Simulation summary

Calculations on TaW in Pm-3m (partner: sapphire(0001)) with r2SCAN yield a r2SCAN-calculated adhesion work of the interface with (0001) sapphire of 3.01 J/m².